| Crystal | Symmetry | Functional | Result |
|---|---|---|---|
| tetragonal NaKH<sub>2</sub> | P4/mmm, #123 | PBE | elastic constant C44 13.88 GPa; Poisson's ratio (Hill average) 0.194; longitudinal speed of sound in a polycrystal 5.005 km/s; transverse speed of sound in a polycrystal 3.084 km/s; elastic Debye temperature 378.8 K |
| trigonal Co<sub>3</sub>Cu<sub>2</sub> | P-3m1, #164 | MACE-MPA-0 (machine-learned potential) | elastic constant C44 52.20 GPa; Poisson's ratio (Hill average) 0.321 |
| trigonal HfZr<sub>2</sub>CN<sub>2</sub> | P-3m1, #164 | PET-OMat-S (machine-learned potential) | elastic constant C44 159.7 GPa; Poisson's ratio (Hill average) 0.233; longitudinal speed of sound in a polycrystal 6.890 km/s; transverse speed of sound in a polycrystal 4.063 km/s; elastic Debye temperature 580.1 K |
| hexagonal BiTaN<sub>2</sub>S | P-6m2, #187 | PET-MAD-S 1.6 (machine-learned potential) | elastic constant C44 24.75 GPa; Poisson's ratio (Hill average) 0.423 |
| rhombohedral SrZrPd<sub>2</sub>Sb<sub>2</sub> | R3m, #160 | SevenNet-0 (machine-learned potential) | elastic constant C44 18.15 GPa; Poisson's ratio (Hill average) 0.350 |
| trigonal Cd<sub>2</sub>HgS<sub>2</sub>Te | P3m1, #156 | Stillinger-Weber (force field) | elastic constant C44 24.93 GPa; Poisson's ratio (Hill average) 0.289; longitudinal speed of sound in a polycrystal 3.759 km/s; transverse speed of sound in a polycrystal 2.047 km/s; elastic Debye temperature 225.3 K |
| rhombohedral Ta<sub>4</sub>NbC<sub>5</sub> | R-3m, #166 | PET-OMAD-S (machine-learned potential) | elastic constant C44 201.7 GPa; Poisson's ratio (Hill average) 0.283 |
| SrY2B2O7 | R32 | SevenNet-0 (machine-learned potential) | elastic constant C44 7.13 GPa; highest zone-centre vibration of the computed cell 1209 cm⁻¹; Poisson's ratio (Hill average) 0.403; longitudinal speed of sound in a polycrystal 5.155 km/s; transverse speed of sound in a polycrystal 2.077 km/s; elastic Debye temperature 263.6 K |